We ran r2SCAN ΔSCF on an O atom (neighbours Ga at 1.86 Å (which has 4 O), Ga at 1.86 Å (4 O), Ga at 1.97 Å (4 O); 2.4 Å from the defect) at an O vacancy (charge 0; the missing O was bonded to 3 Ga; nearest metals Ga at 1.4 Å, Ga at 1.6 Å, Ga at 2.0 Å, Ga at 2.8 Å and Zn at 3.1 Å) in amorphous Ga-Zn oxide (Ga:Zn = 5:1) (remark: not checked against measurements; a learned potential made the glass) and found that its EB(O 1s) − ⟨EB(O 1s, defect-free film)⟩ is 0.19 eV.
We ran HSE06 on r2SCAN geometries on a Zn atom (bonded to 4 O at 1.90 to 2.03 Å) in In-Ga-Zn oxide (amorphous, 2:1:3 metal atomic ratio) (defect-free, quenched sample 3) (remark: such values missed their lab check; a learned potential made the glass) and found that its ⁶⁷Zn C_Q is 26.9 MHz.
We ran r2SCAN+rVV10 on the band of the antisymmetric Ti-N stretch of NH bonded to three Ti (mixed with the Ti-N stretch of NH bonded to three Ti; 19 modes per cell) on TiN(111) with a full layer of NH in place of the next N layer (0.9 nm² cell) (remark: such values missed their lab check in r2SCAN+rVV10; an idealized termination; less sure, as it couples to atoms that were held) and found that its minimum harmonic wavenumber among the band's modes is 405 cm^-1 and its position of the band's highest-lying mode in the harmonic approximation is 481 cm^-1.
We ran HISS on In-vacancy defect near the interface between Al2O3 and In0.5Ga0.5As(110) (7.0 Å into the In0.5Ga0.5As from interface 2, the lower (110) face of In0.5Ga0.5As against Al2O3, at a site bonded to 4 As, Fermi level at the VBM of In0.5Ga0.5As, against tetragonal In) (remark: one site in one model; the defect moves or rebonds away from this site; a hybrid's energy for a metal is a doubtful reference; not checked against measurements) and found that its ΔEf, charge state +3 is 2.87 eV, its ΔEf, charge state +2 is 3.35 eV and its ΔEf, charge state +1 is 3.36 eV.
We ran r2SCAN ΔSCF on the Hf_Al-Sc_Al associate in 2H-AlN (charge +1, atom: Sc with 5 N at 2.02 to 2.81 Å, part of the defect) (remark: such values missed their lab check, which had only other elements) and found that its Sc 2p core-level binding energy shift relative to substitutional Sc on the Al site in charge state 0 is 0.51 eV, its Sc 2p BE shift due to initial-state effects, relative to the Sc-on-Al defect at q = 0 is 0.53 eV and its final-state screening term in ΔEB(Sc 2p) relative to Sc_Al(q = 0) is -0.02 eV.
We ran DFT-r2SCAN on an O atom (bonded to 2 Ga and 1 Zn at 1.83 to 2.18 Å) in non-crystalline Ga-Zn oxide of metal composition Ga:Zn = 1:1 (defect-free, quenched sample 4) (remark: such values missed their lab check; a learned potential made the glass) and found that its ¹⁷O quadrupole coupling constant (C_Q) is -5.78 MHz and its asymmetry ηQ of the quadrupole coupling tensor is 0.32.
When the SiH3CH3* → SiH2CH3* + H* step on Ni/Si-terminated NiSi(111) carrying 0.6 preadsorbed 1,4-diisopropyl-1,4-diazabutadiene (iPr-dad) ligands per nm² (1.54 nm² cell, iPr-dad: 1,4-diisopropyl-1,4-diazabutadiene) is calculated with optB88-vdW//rev-vdW-DF2 (remark: the same calculation in rev-vdW-DF2 missed its lab check on clean surfaces' barriers; an adsorbed state may be short-lived; the saddle is mainly another motion than the bond's breaking), the transition-state energy relative to the adsorbed reactant is 0.28 eV.
We ran LAK on r2SCAN geometries on an O atom (bonded to 2 In and 2 Zn; 3.51 Å from the defect) at an O vacancy with one H 3.0 Å away (charge -1; as H on metal; the missing O was bonded to 1 In, 1 Ga and 1 Zn; the metals nearest to the vacant site are Zn at 1.6 Å, In at 2.0 Å, Ga at 2.5 Å, Zn at 3.1 Å and Zn at 3.5 Å) in InGaZnO4 quenched into the amorphous state at 270 K ps⁻¹ (remark: such values missed their lab check; a learned potential made the glass; it may ionize in a larger cell; metals trap two of the electrons, and in HSE06 such forms are almost never as stable as charge +1; includes a lasting rearrangement of the glass) and found that its ¹⁷O quadrupole coupling constant (C_Q) is 2.64 MHz.
When the W_Hf-V_Hf associate in m-HfO2 (net spin 1 μB at charge -1 and 0 μB at charge -2) is calculated with DFT-r2SCAN (remark: one charge is never the lowest (negative U)), the generalised configuration coordinate offset ΔQ between the -1 and -2 charge states is 3.18 amu^½ Å and the max. atomic displacement, -1/-2 is 0.23 Å.
We ran rev-vdW-DF2 on Cu(P(CH3)3)Cp adsorbed on Al-terminated θ-CuAl2(001) precovered with 2.7 CH3CH(CH2)CH3 per nm² (1.83 nm² cell) (remark: this method missed its lab check on clean surfaces; the search may have missed a lower arrangement of the layer) and found that its formation energy (against Cu(P(CH3)3)Cp(g)) is -1.83 eV and its adsorption energy relative to that on the clean surface (positive = destabilized) is -0.07 eV.
When an O atom (bonded to 2 Si at 1.63 Å and 1 La at 2.71 Å; bonded to the added La; 4.5 Å into the amorphous SiO2 from the electrode's outer plane) at La on Si's site (3.0 Å into the amorphous SiO2 from the electrode's outer plane) in a stack of metal-insulator-metal stack (amorphous SiO2, W(110) electrodes, O excess of 1.8 atoms/nm²) is calculated with r2SCAN ΔSCF (remark: atoms' shifts narrowly missed their lab check; one small model of the interface; the stack has a lower, rebuilt form; includes a wider rearrangement of the stack; atoms move off their sites; the shift's zero is unsure by a few tenths of an eV), the O 1s XPS peak shift toward higher binding energy relative to the mean line of defect-free a-SiO2 at 3–5.5 Å from the metal is 0.88 eV.
We ran PBEsol on HSE06 geometries on C on Al's site next to Mg on Al's site in α-Al2O3 in R-3c (charge +3, spin 3/2, about C1 symmetry, nucleus: Al with 6 O at 1.83 to 2.02 Å, 2.02 Å from the atom with the most spin) (remark: the ground state is unsure) and found that its ²⁷Al CQ is 6.25 MHz and its Voronoi atomic spin population ρ is -0.011 electrons.
When the reaction MoCp(CO)2(NO)* → Mo(CO)2(NO)* + (Cp)* on Mo(110) precovered with 9.1 CO per nm² (1.75 nm² cell) is calculated with optB88-vdW//rev-vdW-DF2 (remark: the same calculation in rev-vdW-DF2 missed its lab check on clean surfaces' barriers; an adsorbed state may be short-lived; a lower path may have been missed; only an estimate, as no saddle converged), the transition-state energy relative to the adsorbed reactant is 4.56 eV.
When Sr_B in zincblende BP is calculated with DFT-HSE06 (remark: not converged with the cell's size; not checked against measurements), the (1+/0) CTL above the VBM is 0.47 eV, the (1+/0) CTL below the CBM is 1.49 eV, the (0/1-) CTL above the VBM is 1.07 eV and the (0/1-) CTL below the CBM is 0.89 eV.
When an O atom (of a hydroxyl; neighbours Zn at 2.06 Å (which has 4 O), Zn at 2.31 Å (5 O), In at 2.42 Å (6 O); H at 0.971 Å; 0.97 Å from the defect) at an O vacancy holding two H (charge +2; as one H on metal and a hydroxyl; the missing O was bonded to 4 Zn; nearest metals Zn at 1.9 Å, Zn at 1.9 Å, Zn at 2.0 Å, Zn at 2.0 Å and Ga at 3.6 Å) in In-Ga-Zn oxide (amorphous, 5:1:6 metal atomic ratio) is calculated with LAK ΔSCF on r2SCAN geometries (remark: a learned potential made the glass; without the cell's charged background, about 0.2 eV higher per unit of positive charge), the EB(O 1s) − ⟨EB(O 1s, defect-free film)⟩ is 1.64 eV.
When CH4 on the α-quartz SiO2(10-10) surface with a vicinal silanol density of 7.6 per nm² (coverage 0.76 per nm², intact) is calculated with HSE06-D3//r2SCAN+rVV10 (remark: the same calculation in r2SCAN+rVV10 missed its lab check), the ΔE_ads (negative means binding) is -0.14 eV.